Calculated properties

compound; space group; functional; remark; formation energy from the elements [eV/atom]
InB5N5P; P3m1; r2SCAN+rVV10; -; -0.23
MnRb3F6; I4/mmm; RPBE; doubtful: it includes the strain energy of another functional's geometry; -2.56